{"formula": "initially bare Ge(100), with buckled dimers (p(2×2)), then modified (added HBr: 1.6 per nm²)", "case": "recoil ejection of Br from the surface, kick along the outward normal to the Br atom, which has 1 Br-Ge bond to the surface and is outermost, 1.28 nm² cell at 0 K", "xc": "r2SCAN", "remark": "Bader's method divides the host's own bonds unreliably", "avg. Bader charge (bonded Ge neighbors, pre-kick) [e]": 0.35}